Simulation summary

compound; system; theory; remark; quadrupole coupling C_Q of ¹⁷O [MHz]
a-InGaZnO4 model prepared by cooling at 270 K/ps; "O atom (bonded to 1 In, 1 Ga and 1 Zn; 2.72 Å from the defect) at an O vacancy (charge +2; the missing O was bonded to 2 In and 2 Zn; nearest metals In at 2.4 Å, Zn at 2.4 Å, In at 2.4 Å, Zn at 2.5 Å and Zn at 3.2 Å)"; LAK on r2SCAN geometries; "such values missed their lab check; a learned potential made the glass"; 4.31